Calculated properties

Q: What does rev-vdW-DF2//r²SCAN+rVV10 give for the reaction O-H* + GaMe3 → O-GaMe2* + CH4 (first ligand exchange) on Si(100)-(2×1) with 0.5 ML OH and 0.5 ML H, one of each per dimer, every OH on the same side of the dimer row (1.18 nm² surface cell) (remark: r2SCAN+rVV10 missed its lab check on barriers)?
A: The activation barrier from the adsorbed state is 0.79 eV, the E_TS − E(separated reactants) is 0.03 eV and the reverse barrier from the adsorbed products is 1.51 eV.

Q: What does optB88-vdW//r²SCAN+rVV10 give for the reaction Hacac → acac* + H* (by O-H scission, opening one of the surface's Si-O bonds; Hacac = acetylacetone (enol)) on methylated amorphous SiO2 (a model of SiOCH), with 2.8 Si-CH3 and 1.4 OH per nm² (1.45 nm² cell) (remark: r2SCAN+rVV10 missed its lab check on barriers; a lower path may exist; one patch of a glass that a learned potential made; the slab may have a lower form)?
A: The E_a from the adsorbed state is 1.73 eV and the energy of the transition state with respect to the separated reactants is 0.72 eV.